Calculated properties

Formula  Space group  System  Method  Remark  ⁹¹Zr Fermi contact term A_iso [MHz]
m-ZrO₂  -  interstitial O, charge +1, spin 1/2, about C1 symmetry, nucleus: Zr with 8 O at 2.07 to 2.59 Å, 2.59 Å from the atom with the most spin  r²SCAN on HSE06 geometries  this charge is never the stable one; the isotropic part is numerically unsure by about 3 MHz; the isotropic part lacks core polarization; in a test radical the isotropic part was over 25% off the all-electron value  2.78
HfZrO₄  Pc  Zr-site La, polar orthorhombic phase, Hf and Zr in alternate (001) planes, charge 0, spin 1/2, about C1 symmetry, nucleus: Zr with 7 O at 2.02 to 2.28 Å, 2.12 Å from the atom with the most spin  PBEsol on HSE06 geometries  a lower, rearranged state exists; the isotropic part is numerically unsure by about 3 MHz; the isotropic part lacks core polarization  11.0